Calculated properties

According to r2SCAN+rVV10, the 197Au Mössbauer spectrum of Cs2K3AuP2 (P63/mmc) has a gold quadrupole splitting Δ of -6.59 mm/s, a principal EFG component V_zz at the Au site of -62.1 ×10²¹ V/m² and an Au quadrupolar asymmetry parameter η_Q of 0.00.
At the DFT-r2SCAN level, c-BN (001) covered by TaN shows a specific interfacial energy of 1.62 J/m2.
According to DFT-r2SCAN, In4Ir4Gd16O (F-43m) has a principal EFG component V_zz at the Ir site of 27.4 ×10²¹ V/m², an Ir quadrupolar asymmetry parameter η_Q of 0.02, a modulus of the iridium nuclear quadrupole coupling e²Qq/h of 540 MHz and a highest-frequency Ir NQR line of 270 MHz.
At the r2SCAN+U level, Mn8AgLa7O23 (Pm) shows an Ag 4d orbital occupancy per atom of 9.9, an E_F-referenced center of mass of the occupied Ag 4d partial DOS of -3.13 eV, a La 5d orbital occupancy per atom of 1.2, an E_F-referenced center of mass of the occupied La 5d partial DOS of -4.34 eV, a La 4f orbital occupancy per atom of 0.2 and an E_F-referenced center of mass of the occupied La 4f partial DOS of -3.39 eV.
At the r2SCAN+SOC level, Ti2Cr (Cmcm) shows an orbital moment μ_L of Cr with magnetisation parallel to [410] of -0.016 μ_B and an orbital magnetic moment of chromium with spins along c of -0.016 μ_B.
According to DFT-r2SCAN, Sc2O2S (P6_3/mmc) has a Frohlich coupling strength for holes of 1.74, a polaron binding energy E_p (holes) of 123 meV and an effective mass of the hole polaron of 1.6 m₀.
At the r2SCAN+rVV10 with HSE06 band edges level, O_Se in Ba2OSe (Pmn2_1) shows a trap level E_t − E_v (+1/0) of 0.43 eV.
At the DFT-r2SCAN level, SnMgCaO4 (Imma) shows an effective mass of the hole polaron of 8.7 m₀.
At the r2SCAN+rVV10 with HSE06 band edges level, F_O in anti-Ruddlesden-Popper Ca4Sb2O (at the allowed chemical potentials that minimize its formation energy) (remark: further charges may be stable) shows a formation energy with the Fermi level at midgap of -0.38 eV.
According to r2SCAN+rVV10, Au-197 Mossbauer data on AuSbS2 (P-1) has a gold quadrupole splitting Δ of -5.18 mm/s, a principal EFG component V_zz at the Au site of -48.2 ×10²¹ V/m² and an Au quadrupolar asymmetry parameter η_Q of 0.27.
At the r2SCAN+U level, MnAg2TeO6 (R3) (temperature: 600 K) shows a median speed of the phonons responsible for heat conduction along the easiest heat-flow direction of 1.8 km s⁻¹.
According to DFT-r2SCAN, AcHoO3 (Pnma) (remark: 4f levels left out) has a formation energy with SOC of -3.786 eV atom⁻¹.
According to DFT-r2SCAN, PtPd2Sc8 (C2/m) has a principal EFG component V_zz at the Pt site of -9.71 ×10²¹ V/m² and a Pt quadrupolar asymmetry parameter η_Q of 0.38.
At the r2SCAN+SOC level, Y2MgCo2 (C2/c) shows an anisotropy constant K of 0.23 MJ/m³ and a MAE of 0.074 meV per magnetic atom.
According to r2SCAN+rVV10, PaNa2GeSe4 (P2/m) has a nearest-neighbour bond length d(Pa–Se) of 2.82 angstrom, a nearest-neighbour bond length d(Ge–Se) of 2.84 angstrom and a nearest-neighbour bond length d(Na–Se) of 3.00 angstrom.
At the r2SCAN+rVV10 shifted to the HSE06 gap level, PbTe2 (Pnnm) shows a photon energy at which the direct absorption coefficient reaches 10 μm⁻¹ of 1.13 eV.
At the r2SCAN+rVV10 level, AuS2O6F2 (P-1) shows a principal EFG component V_zz at the Au site of -6.89 ×10²¹ V/m², an Au quadrupolar asymmetry parameter η_Q of 0.31, a modulus of the gold nuclear quadrupole coupling e²Qq/h of 91.1 MHz and a highest-frequency Au NQR line of 46.3 MHz.
According to DFT-r2SCAN, Ir5MgSc4 (P4/mmm) has a lowest bulk plasmon energy of 12.10 eV.
According to r2SCAN with HSE06 band edges, InGaP2 (001) covered by Pt3Sn (remark: this method failed its lab check) has an E_c − E_F at the interface of 0.95 eV and an E_F − E_v at the interface of 0.78 eV.
At the HSE06+SOC level, holes in GeSiO4 (P3121) (remark: The holes are so heavy that they may hop rather than move in bands, which the calculation assumes) shows a peak relaxation-time-normalized power factor at 300 K of 13 ×10¹⁰ W/(m K² s) and a peak relaxation-time-normalized power factor at 600 K of 14 ×10¹⁰ W/(m K² s).
According to DFT-r2SCAN, Ir4NiCr3 (I4/mmm) has a principal EFG component V_zz at the Ir site of 9.11 ×10²¹ V/m² and an Ir quadrupolar asymmetry parameter η_Q of 0.03.
According to r2SCAN with HSE06 band edges, Cr on V's site in tetragonal scheelite BiVO4 (I41/a) (remark: further charges may be stable) has a trap level E_t − E_v (+1/-1) of 1.96 eV and a trap depth E_c − E_t (+1/-1) of 1.33 eV.
At the r2SCAN+SOC level, p-type carriers in 33R-SiC (R3m) shows a Seebeck coefficient S at T = 300 K and doping concentration 1e+20 cm⁻³ of 217 uV/K and a Seebeck coefficient S at T = 300 K and doping concentration 1e+21 cm⁻³ of 70 uV/K.
According to r2SCAN+U shifted to the HSE06 gap, V3O5F (P-1) has a photon energy at which the direct absorption coefficient reaches 10 μm⁻¹ of 1.39 eV.